DFT results

Formula	Case	Functional	Remark	Result
amorphous ternary oxide containing indium and gallium in a mole ratio of 1 to 5	O atom (bonded to 3 Ga; 3.18 Å from the defect) at interstitial H (charge -1; as a hydroxyl; nearest metals Ga at 2.4 Å, In at 2.6 Å, Ga at 2.6 Å, Ga at 2.9 Å and In at 3.2 Å)	LAK on r2SCAN geometries	such values missed their lab check; a learned potential made the glass; metals trap two of the electrons, and in HSE06 such forms are almost never as stable as charge +1; includes a lasting rearrangement of the glass	¹⁷O quadrupolar coupling constant C_Q 6.21 MHz
In-Ga-Zn oxide (amorphous, 2:1:3 metal atomic ratio)	O atom (neighbours Ga at 1.91 Å (which has 4 O), Zn at 2.00 Å (4 O), Zn at 2.11 Å (4 O), In at 2.17 Å (4 O)), pristine structure from quench run 3, 1 eV line broadening, absolute energy scale set by the measured peak of ZnO	LAK with a full core hole on r2SCAN geometries	not checked against measurements; a learned potential made the glass	σ_peak (O K-edge absorption, 1st of 5 peaks) 1.02 Mb; O K-edge XAS intensity at the top of peak 2 of 5 (as a cross section) 1.04 Mb; O K-edge XANES intensity at the top of peak 3 of 5 (as a cross section) 0.65 Mb; peak absorption cross section σ_peak at the oxygen K edge (4th peak out of 5) 0.39 Mb; peak absorption cross section σ_peak at the oxygen K edge (5th peak out of 5) 0.38 Mb